First-principles data

bare Si(100), with buckled dimers (p(2×2)), band of the C-C stretch of CH3 bonded to C (mixed with the N-C stretch of CH2 bonded to C and N; N-C stretch of CH3 bonded to N; the 2nd highest in wavenumber of 3 such; one mode per cell) at the reacting site after the step Hf(NEtMe)4 → Hf(NEtMe)3* + NEtMe*, 1.2 nm² cell | rev-vdW-DF2 (remark: not checked against measurements; the product may have lower forms) | infrared intensity (per cell, field normal to the surface): 5.5 km/mol